Simulation summary

the orthorhombic perovskite bismuth indate(010) surface (Pna2₁) (11.3 Å slab) was studied in hybrid DFT (HSE06), where its surface energy equals 0.9 J/m².
Within DFT (r2SCAN), the SrMg₂Au(110) surface (Cmcm) (16.4 Å slab) is found to have a surface energy of 0.8 J/m².
the Hf₆Fe₅Ni(001) surface (Immm) (19.8 Å slab) was studied in hybrid DFT (HSE06) (remark: doubtful: it includes the strain energy of another functional's geometry), where its surface energy equals 2.7 J/m².
Within DFT (PBEsol), the La₃Bi₂Te(11-20) surface (P-3m1) (6.9 Å slab) is found to have a surface energy of 1.0 J/m².
The (100) surface of Fr2HgF2Cl2 (I4/mmm) (12.4 Å film) was studied in HISS (remark: doubtful: it includes the strain energy of another functional's geometry), where its surface energy equals 0.2 J/m².
the ordered K₀.₅Na₀.₅C(010) surface (Pnma) (13.6 Å slab) was studied in DFT (r2SCAN), where its surface energy equals 0.5 J/m².
the IrPTe(001) surface (Pbca) (18.3 Å slab) was studied in hybrid DFT (HSE06), where its surface energy equals 0.8 J/m².
Within DFT (r2SCAN), the (010) surface of InGa2AsSb2 (Cm) (4.3 Å film) is found to have a surface energy of 0.4 J/m².